Computed values

- Ag1 O1(101) surface (space group P4_2/mmc), 5.6 Å thick film: PBEsol work function 5.69 eV
- C1 Ge1 Si1 Sn1 (space group Pm), neutral Si monovacancy (V_Si) (next to 4 Ge), supercell of 24 atoms: PBE density of states N(E) averaged over approximately EF ± 0.4 eV 0.158 states/eV per atom
- Cu2 Ge2 La1 (space group I4/mmm), Si atom occupying a Ge lattice site (Si_Ge), doped with 10% silicon: r2SCAN a-axis lattice constant 4.216 Å, unit-cell edge length c 10.11 Å, ⟨dNN⟩ (dopant site, 5-fold coordination) 2.397 Å, change in cell volume per atom -0.621 %
- Mg3Zn2O5 (space group C2/m): PBEsol CBM effective mass 0.28 m_e
- ordered Cd0.5Zn0.5Cl2 (space group C2/m): PBE+D3(BJ) cell volume per atom 23.1 Å3/atom
- Se4 Ta1 W1 (space group Pmmn): AM05 (remark: doubtful) density of states N(E) averaged over approximately EF ± 0.4 eV 0.453 states/eV per atom
- Ag2BrI (space group P4mm): LDA calculated E_gap 0.77 eV
- C3 Hf4 N1 (space group Pm-3m): PBE a-axis lattice constant 4.619 Å
- Zn2SSe (space group R3m), neutral H interstitial, 28-atom cell, from the pure elements: PBE defect formation energy 2.07 eV
- ST12 Ge(001) surface, 7.2 Å film with H-terminated surfaces: PBE electron affinity χ 3.74 eV
- Ga1 In1 Se1 Te1, 2D slab: PBE (remark: doubtful) electron affinity χ 4.40 eV
- Ag(0001) surface (space group R-3m), 7.1 Å thick film: EAM (force field) surface energy γ 0.62 J m⁻² [lab value: Ag (Fm-3m): mean surface energy = 1.13 J/m²]
- FeB-type YNi (space group Pnma), (001) surface, 13.5 Å film: PBEsol (remark: doubtful: the k-mesh, or the interpolation on it, may be too coarse) density of states N(E) averaged over approximately EF ± 0.2 eV 0.686 states/eV per atom
- Si2As2O (space group Cmc21): PBEsol a-axis lattice constant 10.40 Å, lattice constant b 6.313 Å, unit-cell edge length c 6.018 Å, ρ_calc 3.733 g cm⁻³, nearest-neighbor distance averaged over all atoms 1.944 Å, shortest nearest-neighbor distance 1.674 Å
- Hf2 S3 Se5 Sn2 (space group Pm), neutral S monovacancy (V_S) (site 3 of 3), supercell of 24 atoms: r²SCAN+D3(BJ) calculated E_LUMO − E_HOMO 0.000 eV
- Ge3Si (space group P3m1), (11-20) surface, 10.0 Å film, hydrogen-capped: r2SCAN electron affinity χ 3.35 eV
- D022 TiAl3(100) surface, 11.5 Å thick film: PBE surface energy γ 1.80 J m⁻²
- MoSTe (space group P-3m1), Re substituting for Mo (next to 6 Te), 8.33% Re: PBE+D3(BJ) a-axis lattice constant 3.306 Å, unit-cell edge length c 25.78 Å, ⟨dNN⟩ (dopant site, 6-fold coordination) 2.687 Å, change in cell volume per atom -0.482 %
- Al2 Cu1 Mn1(110) surface (space group P4/mmm), 8.0 Å thick film: PBEsol (remark: doubtful: it includes the strain energy of another functional's geometry) surface energy γ 1.78 J m⁻²
- C1 Ge1 Si8 Sn2 (space group Cm): LDA (remark: doubtful: it includes the strain energy of another functional's geometry) excess enthalpy over a mechanical mixture of Cm SnGeSi4 and Cm SnCSi4 30.40 meV atom⁻¹
- Mn1 Se2 (space group Pa-3): PBEsol (remark: not the ground state) cell volume per atom 16.2 Å3/atom
- B2 C2 Y1 (space group P4/mbm): r2SCAN density of states N(E) averaged over approximately EF ± 0.4 eV 0.167 states/eV per atom
- Mo1 Nb2 S10 W2, Sb atom occupying a S lattice site (Sb_S) (site 4 of 5) in a sheet, substitution level 1/20: GFN1-xTB (tight binding) (remark: doubtful: this method may have relaxed the cell to another structure than the given one) calculated largest Eg near the Fermi energy 0.339 eV
- Ag3 Al6 Co1 (space group P3m1), Cd atom occupying an Al lattice site (Cd_Al) (next to 1 Co), substitution level 1/18: PBE density of states N(E) averaged over approximately EF ± 0.4 eV 0.239 states/eV per atom